Simulation summary

TaCoSi (#166) by DFT (r2SCAN) -> crystallographic density Dx 9.841 g/cm3, ⟨dNN⟩ 2.404 Å, unit cell dimension a 3.852 Å, c-axis length 21.11 Å, ⟨d⟩ from the Ta site to its 10 NNs 2.729 Å
LaNiCoSn₂ (#129) by DFT (r2SCAN) -> crystallographic density Dx 8.024 g/cm3, ⟨dNN⟩ 2.704 Å, unit cell dimension a 4.496 Å, c-axis length 10.11 Å, ⟨d⟩ from the Co site to its 4 NNs 2.564 Å